LiAlSn₃O₈ (lithium aluminum tin oxide) (No. 186) (temperature: 300) was studied in Boltzmann equation in the hybrid HSE06, where its Tr(κph)/3 at 300 K at the HSE06 level equals 13.2 W/m-K, its smallest eigenvalue of κ_lat (HSE06, phonon BTE, T = 300 K) equals 11.42 W/m-K, its HSE06 Boltzmann-transport lattice thermal conductivity anisotropy (highest/lowest direction) at 300 K equals 1.23, its HSE06-BTE average phonon linewidth normalized by frequency at 300 K equals 1.38 % and its coherence fraction κC/κL at 300 K (HSE06, BTE) equals 2.48 %.

Within Boltzmann equation in the hybrid HSE06, zinc-blende ZnS (temperature: 300) is found to have a Tr(κph)/3 at 300 K at the HSE06 level of 35.5 W/m-K, a smallest eigenvalue of κ_lat (HSE06, phonon BTE, T = 300 K) of 35.47 W/m-K, a HSE06 Boltzmann-transport lattice thermal conductivity anisotropy (highest/lowest direction) at 300 K of 1.00, a HSE06-BTE average phonon linewidth normalized by frequency at 300 K of 1.93 % and a coherence fraction κC/κL at 300 K (HSE06, BTE) of 1.01 %. Experiment gives it a thermal conductivity of 26.4 W/(m K) (zincblende, 273 K, natural mineral).

Within Boltzmann equation in the hybrid HSE06, BeAl₂Ta₂O₉ (beryllium aluminum tantalum oxide) (No. 167) (temperature: 300) is found to have a Tr(κph)/3 at 300 K at the HSE06 level of 13.2 W/m-K, a smallest eigenvalue of κ_lat (HSE06, phonon BTE, T = 300 K) of 12.94 W/m-K, a HSE06 Boltzmann-transport lattice thermal conductivity anisotropy (highest/lowest direction) at 300 K of 1.06, a HSE06-BTE average phonon linewidth normalized by frequency at 300 K of 1.11 % and a coherence fraction κC/κL at 300 K (HSE06, BTE) of 5.22 %.

Within Boltzmann equation in the hybrid HSE06, Tb4Hf3O12 (P-1) (temperature: 300) is found to have a Tr(κph)/3 at 300 K at the HSE06 level of 2.79 W/m-K, a smallest eigenvalue of κ_lat (HSE06, phonon BTE, T = 300 K) of 2.34 W/m-K, a HSE06 Boltzmann-transport lattice thermal conductivity anisotropy (highest/lowest direction) at 300 K of 1.40, a HSE06 average phonon linewidth-to-frequency ratio at 300 K of 2.9 % and a coherence fraction κC/κL at 300 K (HSE06, BTE) of 23.00 %.

Be4TeO7 (P63mc) (temperature: 300) was studied in Boltzmann equation in the hybrid HSE06, where its Tr(κph)/3 at 300 K at the HSE06 level equals 59.0 W/m-K, its smallest eigenvalue of κ_lat (HSE06, phonon BTE, T = 300 K) equals 52.17 W/m-K, its HSE06 Boltzmann-transport lattice thermal conductivity anisotropy (highest/lowest direction) at 300 K equals 1.20, its HSE06-BTE average phonon linewidth normalized by frequency at 300 K equals 0.30 % and its coherence fraction κC/κL at 300 K (HSE06, BTE) equals 1.00 %.

Within Boltzmann equation in the hybrid HSE06, BCuO₂ (No. 122) (temperature: 300) is found to have a Tr(κph)/3 at 300 K at the HSE06 level of 8.8 W/m-K, a smallest eigenvalue of κ_lat (HSE06, phonon BTE, T = 300 K) of 8.50 W/m-K, a HSE06 Boltzmann-transport lattice thermal conductivity anisotropy (highest/lowest direction) at 300 K of 1.10, a HSE06-BTE average phonon linewidth normalized by frequency at 300 K of 2.97 % and a coherence fraction κC/κL at 300 K (HSE06, BTE) of 6.01 %.

B₄S₇Sr (No. 31) (temperature: 300) was studied in Boltzmann equation in the hybrid HSE06, where its Tr(κph)/3 at 300 K at the HSE06 level equals 4.4 W/m-K, its smallest eigenvalue of κ_lat (HSE06, phonon BTE, T = 300 K) equals 2.84 W/m-K, its HSE06 Boltzmann-transport lattice thermal conductivity anisotropy (highest/lowest direction) at 300 K equals 1.97, its HSE06-BTE average phonon linewidth normalized by frequency at 300 K equals 1.13 % and its coherence fraction κC/κL at 300 K (HSE06, BTE) equals 6.04 %.

Within Boltzmann equation in the hybrid HSE06, CrMoF6 (R-3) (temperature: 300) (remark: without scattering by spins) is found to have a Tr(κph)/3 at 300 K at the HSE06 level of 7.5 W/m-K, a smallest eigenvalue of κ_lat (HSE06, phonon BTE, T = 300 K) of 6.53 W/m-K and a HSE06 Boltzmann-transport lattice thermal conductivity anisotropy (highest/lowest direction) at 300 K of 1.46.

LiLuF4 (I41/a) (temperature: 300) was studied in Boltzmann equation in the hybrid HSE06, where its Tr(κph)/3 at 300 K at the HSE06 level equals 4.8 W/m-K, its smallest eigenvalue of κ_lat (HSE06, phonon BTE, T = 300 K) equals 4.45 W/m-K, its HSE06 Boltzmann-transport lattice thermal conductivity anisotropy (highest/lowest direction) at 300 K equals 1.22, its HSE06-BTE average phonon linewidth normalized by frequency at 300 K equals 2.50 % and its coherence fraction κC/κL at 300 K (HSE06, BTE) equals 9.42 %. In experiments on it, the thermal conductivity is 6 W/(m K) (scheelite, 300 K).

Ca2V2O7 (P21/c) (temperature: 300) was studied in Boltzmann equation in the hybrid HSE06, where its Tr(κph)/3 at 300 K at the HSE06 level equals 1.96 W/m-K, its smallest eigenvalue of κ_lat (HSE06, phonon BTE, T = 300 K) equals 1.67 W/m-K, its HSE06 Boltzmann-transport lattice thermal conductivity anisotropy (highest/lowest direction) at 300 K equals 1.36, its HSE06-BTE average phonon linewidth normalized by frequency at 300 K equals 3.51 % and its coherence fraction κC/κL at 300 K (HSE06, BTE) equals 27.39 %.

CuBeO₂ (copper beryllium oxide) (No. 131) (temperature: 300) was studied in Boltzmann equation in the hybrid HSE06 (remark: without scattering by spins), where its Tr(κph)/3 at 300 K at the HSE06 level equals 70.9 W/m-K, its smallest eigenvalue of κ_lat (HSE06, phonon BTE, T = 300 K) equals 43.13 W/m-K and its HSE06 Boltzmann-transport lattice thermal conductivity anisotropy (highest/lowest direction) at 300 K equals 1.97.

Ga₂GeP₄Zn (No. 121) (temperature: 300) was studied in Boltzmann equation in the hybrid HSE06, where its Tr(κph)/3 at 300 K at the HSE06 level equals 56.5 W/m-K, its smallest eigenvalue of κ_lat (HSE06, phonon BTE, T = 300 K) equals 56.47 W/m-K, its HSE06 Boltzmann-transport lattice thermal conductivity anisotropy (highest/lowest direction) at 300 K equals 1.00, its HSE06-BTE average phonon linewidth normalized by frequency at 300 K equals 0.60 % and its coherence fraction κC/κL at 300 K (HSE06, BTE) equals 0.00 %.

BeB2CN4 (Pmn21) (temperature: 300) was studied in Boltzmann equation in the hybrid HSE06, where its Tr(κph)/3 at 300 K at the HSE06 level equals 503.3 W/m-K, its smallest eigenvalue of κ_lat (HSE06, phonon BTE, T = 300 K) equals 465.49 W/m-K, its HSE06 Boltzmann-transport lattice thermal conductivity anisotropy (highest/lowest direction) at 300 K equals 1.14, its HSE06-BTE average phonon linewidth normalized by frequency at 300 K equals 0.06 % and its coherence fraction κC/κL at 300 K (HSE06, BTE) equals 0.05 %.

Be2B2O5 (P21) (temperature: 300) was studied in Boltzmann equation in the hybrid HSE06, where its Tr(κph)/3 at 300 K at the HSE06 level equals 77.9 W/m-K, its smallest eigenvalue of κ_lat (HSE06, phonon BTE, T = 300 K) equals 63.04 W/m-K, its HSE06 Boltzmann-transport lattice thermal conductivity anisotropy (highest/lowest direction) at 300 K equals 1.65, its HSE06-BTE average phonon linewidth normalized by frequency at 300 K equals 0.30 % and its coherence fraction κC/κL at 300 K (HSE06, BTE) equals 0.36 %.

Co2O3 (Pbcn) (temperature: 300) was studied in Boltzmann equation in the hybrid HSE06, where its Tr(κph)/3 at 300 K at the HSE06 level equals 65.2 W/m-K, its smallest eigenvalue of κ_lat (HSE06, phonon BTE, T = 300 K) equals 53.23 W/m-K, its HSE06 Boltzmann-transport lattice thermal conductivity anisotropy (highest/lowest direction) at 300 K equals 1.35, its HSE06-BTE average phonon linewidth normalized by frequency at 300 K equals 0.35 % and its coherence fraction κC/κL at 300 K (HSE06, BTE) equals 0.51 %.

ilmenite-type magnesium metagermanate (temperature: 300) was studied in Boltzmann equation in the hybrid HSE06, where its Tr(κph)/3 at 300 K at the HSE06 level equals 16.3 W/m-K, its smallest eigenvalue of κ_lat (HSE06, phonon BTE, T = 300 K) equals 13.89 W/m-K, its HSE06 Boltzmann-transport lattice thermal conductivity anisotropy (highest/lowest direction) at 300 K equals 1.26, its HSE06-BTE average phonon linewidth normalized by frequency at 300 K equals 1.21 % and its coherence fraction κC/κL at 300 K (HSE06, BTE) equals 2.30 %.

Within Boltzmann equation in the hybrid HSE06, cubic yttrium oxide (temperature: 300) is found to have a Tr(κph)/3 at 300 K at the HSE06 level of 12.9 W/m-K, a smallest eigenvalue of κ_lat (HSE06, phonon BTE, T = 300 K) of 12.93 W/m-K, a HSE06 Boltzmann-transport lattice thermal conductivity anisotropy (highest/lowest direction) at 300 K of 1.00, a HSE06-BTE average phonon linewidth normalized by frequency at 300 K of 1.37 % and a coherence fraction κC/κL at 300 K (HSE06, BTE) of 7.09 %. As measured, Y2O3 (Ia-3) has a thermal conductivity of 14 W/(m K) (cubic, polycrystal, 300 K).

ZnBeTe₂ (zinc beryllium telluride) (No. 122) (temperature: 300) was studied in Boltzmann equation in the hybrid HSE06, where its Tr(κph)/3 at 300 K at the HSE06 level equals 16.1 W/m-K, its smallest eigenvalue of κ_lat (HSE06, phonon BTE, T = 300 K) equals 15.42 W/m-K, its HSE06 Boltzmann-transport lattice thermal conductivity anisotropy (highest/lowest direction) at 300 K equals 1.07, its HSE06-BTE average phonon linewidth normalized by frequency at 300 K equals 0.49 % and its coherence fraction κC/κL at 300 K (HSE06, BTE) equals 0.85 %.

rhombohedral chromium(III) sulfide (No. 148) (temperature: 300) was studied in Boltzmann equation in the hybrid HSE06 (remark: without scattering by spins), where its Tr(κph)/3 at 300 K at the HSE06 level equals 17.2 W/m-K, its smallest eigenvalue of κ_lat (HSE06, phonon BTE, T = 300 K) equals 13.48 W/m-K and its HSE06 Boltzmann-transport lattice thermal conductivity anisotropy (highest/lowest direction) at 300 K equals 1.41. Experiment gives Cr2S3 (phase not stated) a thermal conductivity of 2.43 W/(m K).

O₆Re₂Si (No. 162) (temperature: 300) was studied in Boltzmann equation in the hybrid HSE06, where its Tr(κph)/3 at 300 K at the HSE06 level equals 64.8 W/m-K, its smallest eigenvalue of κ_lat (HSE06, phonon BTE, T = 300 K) equals 58.43 W/m-K, its HSE06 Boltzmann-transport lattice thermal conductivity anisotropy (highest/lowest direction) at 300 K equals 1.16, its HSE06-BTE average phonon linewidth normalized by frequency at 300 K equals 0.33 % and its coherence fraction κC/κL at 300 K (HSE06, BTE) equals 0.27 %.

MnPt₃O₆ (manganese platinum oxide) (No. 65) (temperature: 300) was studied in Boltzmann equation in the hybrid HSE06 (remark: without scattering by spins), where its Tr(κph)/3 at 300 K at the HSE06 level equals 33.1 W/m-K, its smallest eigenvalue of κ_lat (HSE06, phonon BTE, T = 300 K) equals 22.94 W/m-K and its HSE06 Boltzmann-transport lattice thermal conductivity anisotropy (highest/lowest direction) at 300 K equals 1.92.

CuAu-type In₀.₅Ga₀.₅As (temperature: 300) was studied in Boltzmann equation in the hybrid HSE06, where its Tr(κph)/3 at 300 K at the HSE06 level equals 22.2 W/m-K, its smallest eigenvalue of κ_lat (HSE06, phonon BTE, T = 300 K) equals 19.90 W/m-K, its HSE06 Boltzmann-transport lattice thermal conductivity anisotropy (highest/lowest direction) at 300 K equals 1.17, its HSE06-BTE average phonon linewidth normalized by frequency at 300 K equals 0.78 % and its coherence fraction κC/κL at 300 K (HSE06, BTE) equals 0.22 %. In the lab, In0.5Ga0.5As (alloy, F-43m) shows a thermal conductivity of 5 W/(m K) (polycrystal, lattice part, minimum of the alloy series).

zinc germanium nitride (No. 122) (temperature: 300) was studied in Boltzmann equation in the hybrid HSE06, where its Tr(κph)/3 at 300 K at the HSE06 level equals 65.4 W/m-K, its smallest eigenvalue of κ_lat (HSE06, phonon BTE, T = 300 K) equals 62.81 W/m-K, its HSE06 Boltzmann-transport lattice thermal conductivity anisotropy (highest/lowest direction) at 300 K equals 1.12, its HSE06-BTE average phonon linewidth normalized by frequency at 300 K equals 0.64 % and its coherence fraction κC/κL at 300 K (HSE06, BTE) equals 0.46 %.

Within Boltzmann equation in the hybrid HSE06, CuBe₂AlSe₄ (copper beryllium aluminum selenide) (No. 82) (temperature: 300) is found to have a Tr(κph)/3 at 300 K at the HSE06 level of 14.8 W/m-K, a smallest eigenvalue of κ_lat (HSE06, phonon BTE, T = 300 K) of 14.51 W/m-K, a HSE06 Boltzmann-transport lattice thermal conductivity anisotropy (highest/lowest direction) at 300 K of 1.03, a HSE06-BTE average phonon linewidth normalized by frequency at 300 K of 0.83 % and a coherence fraction κC/κL at 300 K (HSE06, BTE) of 0.64 %.

Within Boltzmann equation in the hybrid HSE06, ZrRuTe (zirconium ruthenium telluride) (No. 216) (temperature: 300) is found to have a Tr(κph)/3 at 300 K at the HSE06 level of 21.4 W/m-K, a smallest eigenvalue of κ_lat (HSE06, phonon BTE, T = 300 K) of 21.41 W/m-K, a HSE06 Boltzmann-transport lattice thermal conductivity anisotropy (highest/lowest direction) at 300 K of 1.00, a HSE06-BTE average phonon linewidth normalized by frequency at 300 K of 0.30 % and a coherence fraction κC/κL at 300 K (HSE06, BTE) of 0.00 %.

Within Boltzmann equation in the hybrid HSE06, Fr₂O₉Si₄ (No. 2) (temperature: 300) is found to have a Tr(κph)/3 at 300 K at the HSE06 level of 1.29 W/m-K, a smallest eigenvalue of κ_lat (HSE06, phonon BTE, T = 300 K) of 0.49 W/m-K, a HSE06 Boltzmann-transport lattice thermal conductivity anisotropy (highest/lowest direction) at 300 K of 4.30, a HSE06-BTE average phonon linewidth normalized by frequency at 300 K of 6.74 % and a coherence fraction κC/κL at 300 K (HSE06, BTE) of 33.76 %.

Within Boltzmann equation in the hybrid HSE06, KO₆TeV (No. 9) (temperature: 300) is found to have a Tr(κph)/3 at 300 K at the HSE06 level of 1.4 W/m-K, a smallest eigenvalue of κ_lat (HSE06, phonon BTE, T = 300 K) of 1.26 W/m-K, a HSE06 Boltzmann-transport lattice thermal conductivity anisotropy (highest/lowest direction) at 300 K of 1.22, a HSE06 average phonon linewidth-to-frequency ratio at 300 K of 5.3 % and a coherence fraction κC/κL at 300 K (HSE06, BTE) of 54.83 %.

Within Boltzmann equation in the hybrid HSE06, Ag4HgP12 (P21/c) (temperature: 300) is found to have a Tr(κph)/3 at 300 K at the HSE06 level of 0.88 W/m-K, a smallest eigenvalue of κ_lat (HSE06, phonon BTE, T = 300 K) of 0.82 W/m-K, a HSE06 Boltzmann-transport lattice thermal conductivity anisotropy (highest/lowest direction) at 300 K of 1.17, a HSE06-BTE average phonon linewidth normalized by frequency at 300 K of 3.10 % and a coherence fraction κC/κL at 300 K (HSE06, BTE) of 20.00 %.

Mg₈Ni₃Mn₂O₁₃ (magnesium nickel manganese oxide) (No. 1) (temperature: 300) was studied in Boltzmann equation in the hybrid HSE06 (remark: without scattering by spins), where its Tr(κph)/3 at 300 K at the HSE06 level equals 11.7 W/m-K, its smallest eigenvalue of κ_lat (HSE06, phonon BTE, T = 300 K) equals 11.01 W/m-K and its HSE06 Boltzmann-transport lattice thermal conductivity anisotropy (highest/lowest direction) at 300 K equals 1.10.

Within Boltzmann equation in the hybrid HSE06, AlO₆ScTe (No. 149) (temperature: 300) is found to have a Tr(κph)/3 at 300 K at the HSE06 level of 14.1 W/m-K, a smallest eigenvalue of κ_lat (HSE06, phonon BTE, T = 300 K) of 11.09 W/m-K, a HSE06 Boltzmann-transport lattice thermal conductivity anisotropy (highest/lowest direction) at 300 K of 1.41, a HSE06-BTE average phonon linewidth normalized by frequency at 300 K of 0.85 % and a coherence fraction κC/κL at 300 K (HSE06, BTE) of 1.38 %.

Within Boltzmann equation in the hybrid HSE06, high-pressure orthorhombic tungsten dioxide (temperature: 300) is found to have a Tr(κph)/3 at 300 K at the HSE06 level of 29.4 W/m-K, a smallest eigenvalue of κ_lat (HSE06, phonon BTE, T = 300 K) of 23.01 W/m-K, a HSE06 Boltzmann-transport lattice thermal conductivity anisotropy (highest/lowest direction) at 300 K of 1.44, a HSE06-BTE average phonon linewidth normalized by frequency at 300 K of 0.44 % and a coherence fraction κC/κL at 300 K (HSE06, BTE) of 0.77 %.

Within Boltzmann equation in the hybrid HSE06, carbon diselenide (No. 122) (temperature: 300) is found to have a Tr(κph)/3 at 300 K at the HSE06 level of 11.4 W/m-K, a smallest eigenvalue of κ_lat (HSE06, phonon BTE, T = 300 K) of 10.74 W/m-K, a HSE06 Boltzmann-transport lattice thermal conductivity anisotropy (highest/lowest direction) at 300 K of 1.18, a HSE06-BTE average phonon linewidth normalized by frequency at 300 K of 0.69 % and a coherence fraction κC/κL at 300 K (HSE06, BTE) of 0.77 %.